Simulation summary

We ran r2SCAN on Mg2BN2Cl (space group C2/c, monoclinic) and found that its computed smallest direct gap is 4.486 eV.
When scandium hafnium nitride (Sc2HfN2) (space group Immm, orthorhombic) is calculated with HSE06, the ΔHf is -1.59 eV per atom.
We ran PBEsol on cadmium pyrovanadate (Cd2V2O7) (space group C2/m, monoclinic) and found that its bulk elastic modulus is 94 GPa.
When calcium copper boride (CaCu3B) (space group P4mm, tetragonal) is calculated with HSE06, the V/N is 14.3 A^3/atom.
When hexagonal vanadium disilicide (+1% (11-20) biaxial strain) is calculated with MS0, the density of states within about 0.2 eV of the Fermi energy is 0.541 states/eV per atom, the strain-induced change in total energy is 3.963 meV/atom and the average in-plane stress (tensile positive) is 4.661 GPa.
When In5SnSb3Te (space group P1) (-3.6% uniaxial strain along [010]) is calculated with HSEsol (remark: doubtful: the gap is so narrow that the bands may be crossed or inverted), the computed smallest direct gap is 0.186 eV.
We ran HSE06 on sodium indium gallium hydride (Na2InGaH4) (space group Amm2, orthorhombic) and found that its computed smallest direct gap is 1.618 eV.
When TiMoNi (space group Fmmm) is calculated with revTPSS, the computed band-gap energy is 0.00 eV.
When lithium mercury bromide (LiHgBr3) (space group C2/m, monoclinic) (+1% (001) biaxial strain) is calculated with sX-LDA, the computed smallest direct gap is 2.717 eV.
When CdSnBiSb (space group Cm) is calculated with GAM, the V/N is 41.3 A^3/atom.
We ran PBEsol on rock-salt gallium(III) nitride (-1% (111) biaxial strain) and found that its computed smallest direct gap is 2.937 eV. Experimentally, unstrained GaN (hexagonal, P63mc) has a band gap of 3.4 eV.
When Sn4SiGe5 (space group R3m, rhombohedral) (at 0.5 GPa) is calculated with r2SCAN, the relative volume change is -0.871 %.